First-principles data

formula  space group  system  functional  remark  Δρ⊥/ρ0 (orbital, averaged over three axes, Bλ = 100 T·nm) [%]  Δρ⊥/ρ0 (orbital, averaged over three axes, Bλ = 1000 T·nm) [%]  orbital Δρ∥/ρ0 averaged over three axes at Bℓ = 100 T·nm [%]  orbital Δρ∥/ρ0 averaged over three axes at Bℓ = 1000 T·nm [%]
cubic Li2PdGa  F-43m  r2SCAN lattice parameters and atomic positions  LAK + Boltzmann transport with a constant mean free path  not checked against measurements  0.40  17  0.17  6.0
orthorhombic V3GeN  Cmcm  geometry optimized at the r²SCAN level, axis convention a < c < b  r2SCAN + spin-orbit coupling + Boltzmann transport with a constant mean free path  not checked against measurements; a lower, magnetic state may exist  2.3  44  0.78  14
orthorhombic LuTe3  Cmcm  geometry optimized at the r²SCAN level, axis convention a < c < b  r2SCAN + Boltzmann transport with a constant mean free path  not checked against measurements; without dispersion, so weakly bound layers or chains may lie too far apart  1.5  80  0.68  16
LuNiGa  Pnma  r2SCAN structure, axes b < a < c  r2SCAN + Boltzmann transport with a constant mean free path  not checked against measurements  2.2  46  1.2  23